First-principles data

Crystal & Symmetry & System & Functional & Remark & Result \\
\hline
Mg$_{6}$InAl & P4/mmm & - & HSEsol & - & density of states within about 0.4 eV of the Fermi level 0.369 states/eV per atom \\
CaMgZn$_{2}$Al$_{2}$ & P$\bar{3}$m1 & neutral Zn vacancy, 36 atoms/cell & LDA & - & density of states within about 0.4 eV of the Fermi level 0.400 states/eV per atom \\
Fe$_{2}$Co$_{5}$Ni & I4/mmm & - & GGA-PBEsol & - & largest spin moment on one atom 2.554 μB \\
Ba2Pd4Sn3Bi & P-4m2 & Mg substituting for Sn (4-fold site), 1 in 9 & rev-vdW-DF2 & doubtful: it includes the strain energy of another functional's geometry & substitution energy 0.00 eV \\
BaMg$_{6}$Ag$_{2}$ & P4/mmm & In dopant on a Mg site (site 2 of 3), 2.08% In substitution & r²SCAN & - & density of states within about 0.4 eV of the Fermi level 0.464 states/eV per atom \\
Mg3In2Ga & - & (010) film, about 14 Å thick ({110} on the underlying tetragonal axes) & HISS & - & work function 3.90 eV \\
Y$_{2}$ScNiCu$_{2}$Al$_{3}$ & Amm2 & Au dopant on a Cu site, sublattice concentration 1/8 & HSE & - & density of states within about 0.4 eV of the Fermi level 0.481 states/eV per atom \\
Ca$_{2}$Ir$_{2}$GeSi & P4mm & neutral Ca vacancy (14-fold site), 24 atoms/cell & r2SCAN+rVV10 & - & density of states within about 0.4 eV of the Fermi level 0.425 states/eV per atom \\
ZnSnSb2 & I-42d & - & PET-MAD-S 1.6 (machine-learned potential) & - & formation energy -0.12 eV/atom \\
Ba2AuZn3 & Fmmm & Ga substituting for Au, 1 in 4 & vdW-DF2 & - & density of states within about 0.4 eV of the Fermi level 0.733 states/eV per atom \\
FeCoPt$_{4}$Ni$_{4}$(1 1 0) surface & P4mm & 5.6 Å slab & GGA-PBEsol & - & surface energy 2.49 J/m2 \\
AmP(0 0 1) surface & Fm$\bar{3}$m & 8.4 Å slab & GGA-PBEsol & - & work function 3.69 eV \\
BeCd$_{4}$Te$_{5}$(1 0 0) surface & Imm2 & 6.7 Å slab & GGA-PBEsol & - & calculated smallest direct gap 1.665 eV \\
MgCdHg2Te4 & I-42m & Zn substituting for Hg, 1 in 8 & r²SCAN & - & substitution energy -0.68 eV \\
ZrNb2Te6 & C2/m & - & rVV10 & - & bulk modulus 36 GPa \\
AgSn$_{5}$ & Fmmm & - & GGA-PBEsol & - & lattice constant a 9.408 Å; lattice constant b 9.409 Å; lattice constant c 14.03 Å \\
HfZrAsP(11$\bar{2}$0) surface & P$\bar{6}$m2 & 3.7 Å slab & GGA-PBEsol & - & surface energy 1.50 J/m2 \\
SrRuGa & - & thin film exposing the (101) face, slab thickness of about 8 Å, indexed in the ordered cell, Ga atoms nearest the surface replaced with Sn & r²SCAN & - & work function 4.04 eV \\
Nb$_{3}$Ru & Fm$\bar{3}$m & Hf dopant on a Nb site (next to 8 Nb), sublattice concentration 1/24 & rev-vdW-DF2 & doubtful: the k-mesh, or the interpolation on it, may be too coarse & density of states within about 0.4 eV of the Fermi level 0.638 states/eV per atom \\
V$_{5}$S$_{4}$ & I4/m & - & AM05 & - & density of states within about 0.4 eV of the Fermi level 0.654 states/eV per atom \\
LaRuPd$_{2}$Al$_{4}$ & R$\bar{3}$m & neutral N interstitial, 32-atom host supercell, chemical potentials taken from the elemental phases & r2SCAN+SOC & doubtful: it includes the strain energy of another functional's geometry & formation energy -1.57 eV \\
W2Ru3Ir3 & P-6m2 & Mo substituting for W (site 1 of 2), 1 in 6 & r²SCAN & - & density of states within about 0.4 eV of the Fermi level 0.520 states/eV per atom \\
Sc$_{2}$RuCo(1 1 0) surface & P4/mmm & 4.4 Å slab & HISS & doubtful: the cells may be in different spin or electronic states, so their differences needn't come from the stated change & largest spin moment on one atom 1.946 μB \\
Y$_{2}$VIr$_{3}$ & R$\bar{3}$m & - & r2SCAN+SOC & - & density of states within about 0.4 eV of the Fermi level 0.568 states/eV per atom \\
SnZnS$_{2}$ & P6$_{3}$mc & 2D slab, 1L & MS0 & doubtful & electron affinity 3.21 eV \\
Sc$_{3}$AsTe(1 0 0) surface & P2$_{1}$/m & 12.8 Å slab & GGA-PBEsol & - & work function 2.71 eV \\
PdP2S6 & C2 & sheet, 2 layers & LDA & - & hole mass (harmonic mean over directions) 0.680 m_e \\
GeBi$_{4}$Te$_{7}$ & P$\bar{3}$m1 & Ru dopant on a Ge site, sublattice concentration 1/4 & r2SCAN+rVV10 & - & lattice constant a 4.344 Å; lattice constant c 24.36 Å; mean distance from the doped site to its 6 nearest neighbours 2.737 Å; change in volume per atom -0.948 % \\
orthorhombic CsO$_{4}$I(0 0 1) surface & Pnma & 14.4 Å slab & HSE & - & calculated smallest direct gap 4.878 eV \\
Al$_{2}$AsBi(1 1 0) surface & I$\bar{4}$2d & 8.5 Å slab & r²SCAN & - & electron affinity 3.96 eV \\
WV2O6 & P42/mnm & Mo substituting for W, 1 in 4 & HSE & doubtful: it includes the strain energy of another functional's geometry & substitution energy 2.06 eV \\
NiAg$_{2}$Zn$_{5}$(1 0 0) surface & I4/mmm & 8.0 Å slab & r²SCAN & - & work function 4.22 eV \\